Crystal, Case, Method, Remark, Result
SiH3 adlayer on the Si/Ti-terminated C54-TiSi2(131) surface (a < b < c), surface cell area 1.11 nm², RPBE//rev-vdW-DF2, not checked against measurements, "adlayer formation energy per adsorbate at 0.9/nm², with gaseous SiH4 and H2 as reference states -0.91 eV; adlayer formation energy per adsorbate at 1.8/nm², with gaseous SiH4 and H2 as reference states -0.83 eV; adlayer formation energy per adsorbate at 2.7/nm², with gaseous SiH4 and H2 as reference states -0.76 eV; adlayer formation energy per adsorbate at 3.6/nm², with gaseous SiH4 and H2 as reference states -0.56 eV; adlayer formation energy per adsorbate at 4.5/nm², with gaseous SiH4 and H2 as reference states -0.44 eV; adlayer formation energy per adsorbate at 5.4/nm², with gaseous SiH4 and H2 as reference states -0.36 eV"
"gadolinium-doped Hf0.5Zr0.5O2, antipolar orthorhombic phase (Pbca), 6.25% of cation sites doped, 1.56% of oxygen sites vacant as compensation", "in-plane cell vectors of the polar phase's (001) plane scaled by -1% biaxial strain, own orientation of lowest energy, one special quasi-random Hf15Zr15Gd2O63 cell", r²SCAN+rVV10, not checked against measurements, ΔE relative to the polar Pca2_1 film -17.4 meV per formula unit
gas-phase reaction SnHBr3 → SnBr3 + H, -, PBE0-D3(BJ), -, DH_298 (bond dissociation enthalpy) 264.9 kJ/mol; reaction entropy at 298 K and 1 bar 119 J/(mol K)
gaseous tris(cyclopentadienyl)yttrium (YCp3), "C atom (bonded to H, 2 C and Y; one of 15 alike), isolated molecule", r²SCAN+rVV10, -, C-H bond distance 1.08 Å; length of the shortest carbon–carbon bond 1.41 Å; longest C–C bond length 1.42 Å; C-Y bond distance 2.66 Å